First-principles data

TaNb4VN6 (P4/mmm, tetragonal) was studied in WC, where its net magnetic moment equals 0.08 μB per atom.
Within DFT-r2SCAN, Na5CoO4 (Pmn21, orthorhombic) is found to have a net magnetic moment of 0.00 μB per atom.
PdCo2GeSi2 (P4mm, tetragonal) (at 4 GPa) was studied in DFT-PBEsol, where its net magnetic moment equals 0.07 μB per atom.
RbCaV3O9 (P-6c2, hexagonal) was studied in PBE+U, where its net magnetic moment equals 0.00 μB per atom.
Ba4Mg3CoF16 (Cm, monoclinic) was studied in PBE+U, where its net magnetic moment equals 0.12 μB per atom.
Pb2CoVO6 (C2/m, monoclinic) was studied in DFT-r2SCAN, where its net magnetic moment equals 0.00 μB per atom.
MnRu2Al (I4/mmm, tetragonal) (-2% biaxial strain in the (001) plane) was studied in r²SCAN+rVV10, where its net magnetic moment equals 0.00 μB per atom.
Mg3FeF8 (Cmmm) (+5.4% shear strain between [010] and [100]) was studied in DFT (LDA), where its net magnetic moment equals 0.33 μB per atom.
Within DFT-PBEsol, Ru5Cu3 (Im-3m, cubic) (at 2 GPa) is found to have a net magnetic moment of 0.38 μB per atom.
Within DFT-PBEsol, Ba2FeNbO6 (P4/mmm) (+2.4% biaxial strain in the (001) plane, other dimensions held) is found to have a net magnetic moment of 0.42 μB per atom.
Fe2AuGa (Fm-3m, cubic) was studied in DFT (LDA), where its net magnetic moment equals 1.09 μB per atom.
SrMgNi4O8 (I-4m2) (spins ferromagnetic) was studied in DFT-PBEsol, where its net magnetic moment equals 0.29 μB per atom.
Within PBE+U, Eu2Hg6Al3 (R-3c) is found to have a net magnetic moment of 0.00 μB per atom.
Within DFT (LDA), FeCoB2 (Amm2, orthorhombic) (+2% uniaxial strain along [100]) is found to have a net magnetic moment of 0.14 μB per atom.
An isolated sheet of ZrVSe2Te2 was studied in PW91, where its net magnetic moment equals 0.22 μB per atom.
Co6TaGeSi (P-6, hexagonal) (spins alternating (0001) planes) was studied in revTPSS, where its net magnetic moment equals 0.00 μB per atom.